Simulation summary

Within RPA@r²SCAN, In2SeS [P4/mmm] (1/1 SL) is found to have a formation energy of -0.52 eV/atom.

Within DFT-r2SCAN, Ti8VMo [P4/m] (1/1 SL) is found to have a theoretical band gap of 0.00 eV.

Within DFT-HSE06, Zr6Al2BC [Fm-3m] (1/1 SL) is found to have a theoretical band gap of 0.00 eV.

Experiment gives InP (F-43m) a density of 4.79 g/cm³ (300 K). InP [P42/mnm] was studied in DFT-HSE06, where its lattice constant a equals 7.200 Å, its lattice constant c equals 4.179 Å, its density equals 4.470 g/cm³, its mean distance to the nearest neighbour equals 2.535 Å and its mean distance from In to its 4 nearest neighbours equals 2.560 Å.

PdPtZn2O4 [R-3m] (1/1 SL) was studied in DFT-PBEsol, where its formation energy equals -0.83 eV/atom.

Within LDA (VWN), ZrPdCuIn [P42/mmc] is found to have a density of states within about 0.4 eV of the Fermi level of 0.444 states/eV per atom.

TaMoRu2Si2 [Pmm2] (2/2 SL) was studied in DFT-PBEsol, where its theoretical band gap equals 0.00 eV.

EuLiTeH [P4/nmm] was studied in DFT-PBEsol, where its density equals 6.163 g/cm³, its mean distance to the nearest neighbour equals 2.568 Å, its lattice constant a equals 4.234 Å, its lattice constant c equals 8.642 Å and its mean distance from H to its 4 nearest neighbours equals 2.390 Å.

Na2TiAlTe4 [P-3m1] (2/2 SL) was studied in DFT-r2SCAN, where its theoretical band gap equals 0.00 eV.

AgScS2 [I-42d] was studied in MACE-MPA-0 (machine-learned potential), where its elastic constant C44 equals 14.17 GPa, its highest zone-centre vibration of the computed cell equals 319.9 cm⁻¹ and its Poisson's ratio (Hill average) equals 0.425.

Within DFT-HSE06, SrMg2AsP [Cmme] (2/2 SL) is found to have a volume of 23.4 Å³/atom.

Within DFT-HSE06, Pd2AlGa [P4/mmm] (3/3 SL) is found to have a theoretical band gap of 0.00 eV.

Ti2AgAu [Pmm2] (1/1 SL) was studied in DFT-HSE06, where its net magnetic moment equals 0.71 μB/atom.

SnSb [Pmna] (2 + 2 superlattice) was studied in OFR2, where its density of states within about 0.4 eV of the Fermi level equals 0.484 states/eV per atom.

Within DFT-r2SCAN, HfZr2N [Cmc21] is found to have a formation energy of -1.07 eV/atom.

Within DFT-PBEsol, Ti2Fe3As2 [R3m] (remark: doubtful) is found to have a mean electron effective mass of 2.67 m_e.